Relaxed structures from a DFT study of CO adsorbed on Ru/Si-terminated CsCl-type RuSi(110) precovered with 8.2 SiCl per nm²

They can include metastable forms and reference structures, such as a clean host or a free molecule. Learned potentials proposed many of the starting structures, and made any amorphous part.

A slab (Cl8Ru32Si40), relaxed in rev-vdW-DF2 with the first 32 atoms held:
80
Lattice="10.1525 0 0 -3.3842 9.5719 0 0 0 25" pbc="T T F"
Ru 0.846 1.196 6
Si 3.384 1.196 6
Ru 5.922 1.196 6
Si 8.46 1.196 6
Si 0 3.59 6
Ru 2.538 3.59 6
Si 5.076 3.59 6
Ru 7.614 3.59 6
Ru -0.846 5.982 6
Si 1.692 5.982 6
Ru 4.23 5.982 6
Si 6.768 5.982 6
Si -1.692 8.375 6
Ru 0.846 8.375 6
Si 3.384 8.375 6
Ru 5.922 8.375 6
Si 0 0 8.072
Ru 2.538 0 8.072
Si 5.076 0 8.072
Ru 7.614 0 8.072
Ru -0.846 2.393 8.072
Si 1.692 2.393 8.072
Ru 4.23 2.393 8.072
Si 6.768 2.393 8.072
Si -1.692 4.786 8.072
Ru 0.846 4.786 8.072
Si 3.384 4.786 8.072
Ru 5.922 4.786 8.072
Ru -2.538 7.179 8.072
Si 0 7.179 8.072
Ru 2.538 7.179 8.072
Si 5.076 7.179 8.072
Ru 5.914 1.184 10.138
Si 8.485 1.181 10.114
Si 5.051 3.606 10.137
Ru 7.624 3.601 10.138
Ru -0.855 5.97 10.138
Si 1.715 5.965 10.114
Si -1.716 8.393 10.138
Ru 0.856 8.387 10.138
Ru 0.845 1.197 10.197
Si 3.376 1.202 10.162
Si 0.007 3.584 10.156
Ru 2.536 3.59 10.197
Ru 4.229 5.983 10.197
Si 6.759 5.989 10.16
Si 3.391 8.37 10.155
Ru 5.92 8.377 10.197
Si 6.774 2.39 11.997
Si 0.005 7.175 11.997
Si 5.067 0.007 12.188
Si 1.709 2.381 12.235
Si 8.452 4.792 12.188
Si 5.094 7.168 12.233
Ru 7.604 0.009 12.321
Ru 4.256 2.393 12.31
Ru 9.294 2.395 12.32
Ru 0.836 4.795 12.32
Si 3.388 4.787 12.303
Ru 5.934 4.764 12.309
Ru -2.512 7.179 12.31
Ru 2.525 7.181 12.322
Ru -0.834 9.55 12.309
Si -3.384 9.568 12.303
Si 7.807 1.655 14.164
Si 5.752 3.11 14.167
Si 0.008 3.582 14.193
Si 1.042 6.445 14.164
Si -1.014 7.899 14.167
Si 3.394 8.367 14.194
Si 3.335 1.232 14.305
Si 6.721 6.017 14.304
Cl 1.346 2.635 15.547
Cl -1.355 4.548 15.55
Cl 4.734 7.424 15.549
Cl 2.031 9.33 15.552
Cl 8.472 1.191 16.088
Cl 5.113 3.565 16.108
Cl 1.704 5.971 16.087
Cl -1.655 8.35 16.109

A slab (Cl8Ru32Si40), relaxed in rev-vdW-DF2 with the first 32 atoms held:
80
Lattice="10.1525 0 0 -3.3842 9.5719 0 0 0 25" pbc="T T F"
Ru 0.846 1.196 6
Si 3.384 1.196 6
Ru 5.922 1.196 6
Si 8.46 1.196 6
Si 0 3.59 6
Ru 2.538 3.59 6
Si 5.076 3.59 6
Ru 7.614 3.59 6
Ru -0.846 5.982 6
Si 1.692 5.982 6
Ru 4.23 5.982 6
Si 6.768 5.982 6
Si -1.692 8.375 6
Ru 0.846 8.375 6
Si 3.384 8.375 6
Ru 5.922 8.375 6
Si 0 0 8.072
Ru 2.538 0 8.072
Si 5.076 0 8.072
Ru 7.614 0 8.072
Ru -0.846 2.393 8.072
Si 1.692 2.393 8.072
Ru 4.23 2.393 8.072
Si 6.768 2.393 8.072
Si -1.692 4.786 8.072
Ru 0.846 4.786 8.072
Si 3.384 4.786 8.072
Ru 5.922 4.786 8.072
Ru -2.538 7.179 8.072
Si 0 7.179 8.072
Ru 2.538 7.179 8.072
Si 5.076 7.179 8.072
Si 3.393 1.142 10.147
Ru 0.821 1.203 10.131
Si 8.463 1.235 10.126
Si -0.006 3.632 10.115
Ru 2.555 3.59 10.141
Si 5.075 3.561 10.112
Ru 7.635 3.611 10.145
Si 1.711 6.027 10.144
Ru 4.216 5.996 10.114
Si 6.79 5.966 10.139
Ru 5.899 8.392 10.134
Ru 5.907 1.226 10.193
Ru -0.805 5.995 10.168
Si -1.679 8.351 10.154
Ru 0.903 8.375 10.195
Si 3.403 8.436 10.153
Si 1.692 2.401 12.009
Si 3.39 4.809 12.145
Si 5.121 6.966 12.147
Si 6.764 9.507 12.093
Si 6.852 2.428 12.23
Ru 5.801 4.611 12.165
Ru 7.5 7.061 12.216
Ru -0.906 9.458 12.216
Ru 7.694 0.237 12.3
Ru -0.748 2.645 12.285
Si 8.411 4.83 12.341
Ru 1.006 4.977 12.319
Si -0.132 7.157 12.295
Si 1.674 9.567 12.33
Ru 4.104 2.274 12.405
Ru 2.771 7.341 12.357
Si 9.177 1.014 14.087
Si 0.704 3.304 14.144
Si 5.158 3.526 14.081
Si 1.796 6.178 14.209
Si 4.15 8.244 14.179
Si 2.623 1.704 14.294
Si -2.307 9.322 14.271
Si 6.475 7.415 14.46
Cl 3.19 5.158 15.535
Cl 0.428 7.075 15.507
Cl 6.036 3.051 15.858
Cl 0.093 3.889 16.038
Cl 3.247 8.52 16.031
Cl 8.792 1.147 16.131
Cl 6.799 6.276 16.153
Cl 3.27 1.363 16.259

A slab (Cl8Ru32Si40), relaxed in rev-vdW-DF2 with the first 32 atoms held:
80
Lattice="10.1525 0 0 -3.3842 9.5719 0 0 0 25" pbc="T T F"
Ru 0.846 1.196 6
Si 3.384 1.196 6
Ru 5.922 1.196 6
Si 8.46 1.196 6
Si 0 3.59 6
Ru 2.538 3.59 6
Si 5.076 3.59 6
Ru 7.614 3.59 6
Ru -0.846 5.982 6
Si 1.692 5.982 6
Ru 4.23 5.982 6
Si 6.768 5.982 6
Si -1.692 8.375 6
Ru 0.846 8.375 6
Si 3.384 8.375 6
Ru 5.922 8.375 6
Si 0 0 8.072
Ru 2.538 0 8.072
Si 5.076 0 8.072
Ru 7.614 0 8.072
Ru -0.846 2.393 8.072
Si 1.692 2.393 8.072
Ru 4.23 2.393 8.072
Si 6.768 2.393 8.072
Si -1.692 4.786 8.072
Ru 0.846 4.786 8.072
Si 3.384 4.786 8.072
Ru 5.922 4.786 8.072
Ru -2.538 7.179 8.072
Si 0 7.179 8.072
Ru 2.538 7.179 8.072
Si 5.076 7.179 8.072
Ru 0.827 1.196 10.131
Si 3.398 1.155 10.139
Si -0.043 3.591 10.138
Ru 2.551 3.592 10.134
Ru 4.232 5.97 10.134
Si 6.812 5.983 10.14
Si -1.665 8.356 10.139
Si 3.369 8.415 10.138
Ru 5.916 8.393 10.131
Ru 5.898 1.21 10.196
Si 8.425 1.221 10.158
Si 5.091 3.579 10.167
Ru 7.593 3.608 10.196
Ru -0.82 5.963 10.182
Si 1.682 5.989 10.153
Ru 0.873 8.357 10.182
Si 1.715 2.406 12.009
Si 5.072 7.153 12.009
Si 10.15 0.002 12.063
Si 3.391 4.781 12.125
Ru -2.512 7.134 12.244
Ru -0.795 9.561 12.243
Ru 7.568 0.026 12.318
Si 6.777 2.387 12.288
Ru 9.266 2.429 12.317
Si -1.685 4.798 12.334
Ru 0.872 4.759 12.33
Si -0.021 7.194 12.271
Ru 2.573 7.164 12.33
Si 1.683 9.561 12.334
Ru 4.221 2.401 12.359
Ru 5.911 4.792 12.36
Si 9.122 0.729 14.122
Si -2.41 8.881 14.125
Si 2.636 1.522 14.172
Si 0.643 3.051 14.16
Si 4.956 3.673 14.206
Si 1.685 5.988 14.169
Si 6.211 6.578 14.172
Si 4.106 7.949 14.161
Cl 3.331 4.824 15.483
Cl 0.498 6.826 15.64
Cl 5.988 2.944 15.825
Cl 8.744 0.996 16.144
Cl 3.241 1.08 16.119
Cl 0.202 3.658 16.1
Cl 6.829 6.155 16.119
Cl 3.386 8.162 16.1

A slab (Cl8Ru32Si40), relaxed in rev-vdW-DF2 with the first 32 atoms held:
80
Lattice="10.1525 0 0 -3.3842 9.5719 0 0 0 25" pbc="T T F"
Ru 0.846 1.196 6
Si 3.384 1.196 6
Ru 5.922 1.196 6
Si 8.46 1.196 6
Si 0 3.59 6
Ru 2.538 3.59 6
Si 5.076 3.59 6
Ru 7.614 3.59 6
Ru -0.846 5.982 6
Si 1.692 5.982 6
Ru 4.23 5.982 6
Si 6.768 5.982 6
Si -1.692 8.375 6
Ru 0.846 8.375 6
Si 3.384 8.375 6
Ru 5.922 8.375 6
Si 0 0 8.072
Ru 2.538 0 8.072
Si 5.076 0 8.072
Ru 7.614 0 8.072
Ru -0.846 2.393 8.072
Si 1.692 2.393 8.072
Ru 4.23 2.393 8.072
Si 6.768 2.393 8.072
Si -1.692 4.786 8.072
Ru 0.846 4.786 8.072
Si 3.384 4.786 8.072
Ru 5.922 4.786 8.072
Ru -2.538 7.179 8.072
Si 0 7.179 8.072
Ru 2.538 7.179 8.072
Si 5.076 7.179 8.072
Si 3.349 1.168 10.149
Ru 5.88 1.177 10.124
Si 8.475 1.205 10.076
Si 5.066 3.602 10.118
Ru 7.633 3.605 10.134
Si 1.731 5.989 10.134
Si 3.368 8.378 10.115
Ru 5.92 8.4 10.138
Ru 0.81 1.219 10.157
Ru 2.605 3.543 10.151
Si 0.028 3.614 10.152
Ru -0.86 5.998 10.234
Ru 4.264 5.962 10.176
Si 6.769 5.978 10.161
Ru 0.803 8.349 10.219
Si -1.717 8.354 10.189
Si 6.749 2.404 11.97
Si 5.04 7.357 12.11
Si 1.637 9.545 12.146
Ru 7.647 0.141 12.222
Si 1.694 2.388 12.19
Ru 0.97 4.727 12.156
Si 8.38 4.855 12.218
Ru 2.658 7.259 12.243
Ru 2.353 0.067 12.308
Si 10.084 0.075 12.283
Ru -0.844 2.473 12.34
Ru 5.888 4.623 12.322
Si 3.406 4.768 12.257
Ru 4.229 2.271 12.366
Si 0.248 7.006 12.359
Ru 7.361 7.127 12.376
Si -1.174 7.875 13.92
Si -0.046 3.867 14.032
Si 3.253 1.172 14.176
Si 7.885 1.71 14.178
Si 5.787 3.051 14.194
Si 5.978 6.196 14.202
Si 3.163 8.89 14.162
Si 3.674 6.708 14.465
Cl 4.997 0.069 15.522
Cl 2.164 1.811 15.821
Cl -0.845 7.743 15.942
Cl 8.604 0.985 16.025
Cl -0.637 4.272 15.954
Cl 2.639 5.715 15.96
Cl 5.206 3.313 16.176
Cl 6.566 6.215 16.196

A slab (CCl8ORu32Si40), relaxed in rev-vdW-DF2 with the first 32 atoms held:
82
Lattice="10.1525 0 0 -3.3842 9.5719 0 0 0 22.5" pbc="T T F"
Ru 0.846 1.196 6
Si 3.384 1.196 6
Ru 5.922 1.196 6
Si 8.46 1.196 6
Si 0 3.59 6
Ru 2.538 3.59 6
Si 5.076 3.59 6
Ru 7.614 3.59 6
Ru -0.846 5.982 6
Si 1.692 5.982 6
Ru 4.23 5.982 6
Si 6.768 5.982 6
Si -1.692 8.375 6
Ru 0.846 8.375 6
Si 3.384 8.375 6
Ru 5.922 8.375 6
Si 0 0 8.072
Ru 2.538 0 8.072
Si 5.076 0 8.072
Ru 7.614 0 8.072
Ru -0.846 2.393 8.072
Si 1.692 2.393 8.072
Ru 4.23 2.393 8.072
Si 6.768 2.393 8.072
Si -1.692 4.786 8.072
Ru 0.846 4.786 8.072
Si 3.384 4.786 8.072
Ru 5.922 4.786 8.072
Ru -2.538 7.179 8.072
Si 0 7.179 8.072
Ru 2.538 7.179 8.072
Si 5.076 7.179 8.072
Ru 5.924 1.204 10.147
Si 8.446 1.166 10.131
Si -0.029 3.565 10.134
Si 5.073 3.606 10.145
Ru 7.652 3.57 10.112
Si 1.657 5.931 10.121
Ru 4.187 5.952 10.134
Si 6.766 6.017 10.091
Si 3.388 8.322 10.103
Si -1.676 8.416 10.131
Ru 5.917 8.358 10.15
Ru 0.821 1.203 10.178
Si 3.384 1.224 10.169
Ru -0.857 5.994 10.15
Ru 0.876 8.351 10.155
Ru 2.513 3.561 10.265
Si 6.756 2.512 12.046
Si 5.123 0.038 12.082
Ru 6.046 4.92 12.129
Si -0.007 0.044 12.197
Ru 2.676 0.11 12.223
Si 3.606 4.744 12.24
Si -1.762 5.075 12.249
Si -0.029 7.226 12.185
Ru 9.121 2.157 12.348
Si 1.561 2.355 12.287
Ru 2.418 6.882 12.267
Si 5.078 7.091 12.277
Ru -2.476 7.383 12.279
Ru 4.141 9.257 12.272
Ru 4.378 2.443 12.433
Ru 0.554 4.582 12.365
Si 1.865 5.495 14.047
C -2.688 7.884 14.111
Si 2.876 8.431 14.105
Si 7.795 1.232 14.168
Si -0.919 3.823 14.208
Si 3.073 1.51 14.252
Si 6.877 4.498 14.396
Si 0.612 9.026 14.397
Si 5.763 2.431 14.574
O -2.812 8.357 15.158
Cl 2.847 4.907 15.736
Cl 0.046 7.434 15.667
Cl 1.754 1.84 15.785
Cl 8.684 0.995 16.03
Cl 3.514 7.986 16.02
Cl 6.478 5.644 16.079
Cl -0.416 4.129 16.213
Cl 5.204 2.187 16.593

A slab (CCl8ORu32Si40), relaxed in rev-vdW-DF2 with the first 32 atoms held:
82
Lattice="10.1525 0 0 -3.3842 9.5719 0 0 0 22.5" pbc="T T F"
Ru 0.846 1.196 6
Si 3.384 1.196 6
Ru 5.922 1.196 6
Si 8.46 1.196 6
Si 0 3.59 6
Ru 2.538 3.59 6
Si 5.076 3.59 6
Ru 7.614 3.59 6
Ru -0.846 5.982 6
Si 1.692 5.982 6
Ru 4.23 5.982 6
Si 6.768 5.982 6
Si -1.692 8.375 6
Ru 0.846 8.375 6
Si 3.384 8.375 6
Ru 5.922 8.375 6
Si 0 0 8.072
Ru 2.538 0 8.072
Si 5.076 0 8.072
Ru 7.614 0 8.072
Ru -0.846 2.393 8.072
Si 1.692 2.393 8.072
Ru 4.23 2.393 8.072
Si 6.768 2.393 8.072
Si -1.692 4.786 8.072
Ru 0.846 4.786 8.072
Si 3.384 4.786 8.072
Ru 5.922 4.786 8.072
Ru -2.538 7.179 8.072
Si 0 7.179 8.072
Ru 2.538 7.179 8.072
Si 5.076 7.179 8.072
Si 3.362 1.169 10.102
Ru 5.949 1.209 10.102
Si -0.015 3.596 10.135
Ru 2.481 3.59 10.132
Si 5.088 3.616 10.107
Si 1.69 6.007 10.128
Ru 4.232 5.996 10.14
Ru 0.847 8.365 10.134
Si 3.413 8.392 10.147
Ru 0.839 1.165 10.236
Si 8.464 1.182 10.179
Ru 7.599 3.602 10.164
Ru -0.828 5.965 10.202
Si 6.75 5.969 10.169
Si -1.667 8.349 10.163
Ru 5.944 8.38 10.241
Si 5.088 0.057 12.05
Si 1.639 2.412 12.148
Ru 4.224 2.38 12.085
Si 3.363 4.749 12.061
Si 6.753 2.431 12.207
Si 8.331 4.779 12.227
Ru 2.571 7.228 12.232
Si 5.071 7.169 12.245
Ru 7.463 0.086 12.335
Ru -0.894 2.578 12.294
Ru 5.782 4.758 12.325
Ru -2.503 7.077 12.316
Si 0.032 7.16 12.266
Si -3.149 9.41 12.282
Ru -0.705 9.507 12.322
Ru 0.957 4.844 12.381
Si 9.08 0.795 13.894
Si 3.014 1.789 14.083
Si 5.24 2.993 14.201
Si -0.112 3.744 14.161
Si 2.336 5.804 14.184
C -2.512 7.128 14.216
Si 2.757 8.721 14.192
Si 4.582 5.108 14.585
Si 0.448 9.299 14.585
O -2.502 7.16 15.366
Cl 1.726 2.732 15.548
Cl 6.38 2.118 15.699
Cl -1.204 4.238 15.828
Cl 9.617 0.503 15.851
Cl 1.496 6.002 16.081
Cl 3.544 8.429 16.088
Cl 5.33 5.659 16.442
Cl -0.268 8.789 16.465

A slab (Cl8Ru32Si40), relaxed in rev-vdW-DF2 with the first 32 atoms held:
80
Lattice="10.1525 0 0 -3.3842 9.5719 0 0 0 22.5" pbc="T T F"
Ru 0.846 1.196 6
Si 3.384 1.196 6
Ru 5.922 1.196 6
Si 8.46 1.196 6
Si 0 3.59 6
Ru 2.538 3.59 6
Si 5.076 3.59 6
Ru 7.614 3.59 6
Ru -0.846 5.982 6
Si 1.692 5.982 6
Ru 4.23 5.982 6
Si 6.768 5.982 6
Si -1.692 8.375 6
Ru 0.846 8.375 6
Si 3.384 8.375 6
Ru 5.922 8.375 6
Si 0 0 8.072
Ru 2.538 0 8.072
Si 5.076 0 8.072
Ru 7.614 0 8.072
Ru -0.846 2.393 8.072
Si 1.692 2.393 8.072
Ru 4.23 2.393 8.072
Si 6.768 2.393 8.072
Si -1.692 4.786 8.072
Ru 0.846 4.786 8.072
Si 3.384 4.786 8.072
Ru 5.922 4.786 8.072
Ru -2.538 7.179 8.072
Si 0 7.179 8.072
Ru 2.538 7.179 8.072
Si 5.076 7.179 8.072
Si -0.027 3.545 10.131
Ru 7.649 3.547 10.102
Si 5.08 3.607 10.137
Ru -0.815 5.937 10.109
Si 1.66 5.92 10.13
Ru 4.168 5.948 10.127
Si 6.785 6.064 10.101
Si 3.379 8.316 10.124
Si -1.687 8.412 10.104
Ru 5.839 8.379 10.113
Ru 0.809 1.178 10.198
Si 3.369 1.199 10.18
Ru 5.909 1.195 10.153
Si 8.445 1.155 10.157
Ru 0.863 8.346 10.161
Ru 2.526 3.539 10.266
Si 6.779 2.493 12.039
Ru -2.47 7.352 12.045
Si 5.1 0.046 12.094
Ru 6.047 4.93 12.083
Si 3.622 4.746 12.219
Si -1.742 5.1 12.25
Si -0.039 7.22 12.209
Ru 2.655 0.099 12.256
Si 1.58 2.349 12.272
Ru 2.408 6.885 12.273
Si 5.18 7.158 12.29
Ru 4.101 9.27 12.319
Si 0.06 0.004 12.388
Ru 9.138 2.132 12.365
Ru 0.575 4.562 12.353
Ru 4.408 2.451 12.464
Si 1.934 5.433 14.009
Si 2.763 8.427 14.133
Si 7.822 1.226 14.204
Si -0.899 3.826 14.184
Si 3.123 1.545 14.276
Si 6.948 4.668 14.329
Si 0.49 9.007 14.421
Si 5.844 2.565 14.582
Cl -0.307 7.586 15.72
Cl 1.773 1.91 15.777
Cl 2.801 4.967 15.789
Cl 6.611 6.108 15.788
Cl 8.828 0.793 15.972
Cl 3.297 8.069 16.102
Cl -0.491 4.086 16.216
Cl 5.233 2.404 16.592
